First-principles data

formula & symmetry & theory & a [Å] & unit-cell parameter b [Å] & c-axis length [Å] & calculated density [g/cm³] & mean nearest-neighbour distance [Å] & conventional-cell β [degrees] \\
\hline
Ag2CdSiSeTe3 & Cm & HSE & 8.698 & 8.819 & 7.606 & 5.625 & 2.534 & 124.1 \\